Simulation summary

formula	system	method	remark	result
amorphous SiO2 surface model (OH coverage = 4.1 nm⁻²)	band of the scissor of CH2 bonded to C and N (2 modes per cell) at the reacting site after the step O-H* + SiMe3(NC4H8) → O-SiMe2(NC4H8)* + CH4, supercell cross-section 1.5 nm²	r2SCAN+rVV10	such values missed their lab check in r2SCAN+rVV10; one small patch, and a learned potential made the glass; the product may have lower forms	intensity-weighted band centre (harmonic) 1500 cm-1
β-Si3N4(0001) with 6.0 NH2 and 6.0 NH per nm²	band of the C-C stretch of CH bonded to two C and Hf (the lower in wavenumber of 2 such; one mode per cell) at the reacting site after the step N-H* + HfCp(NMe2)3 → N-Hf(C5H5)(NMe2)2* + HNMe2, 1.5 nm² cell	rev-vdW-DF2	such values missed their lab check in r2SCAN+rVV10; the product may have lower forms	harmonic frequency 1127 cm-1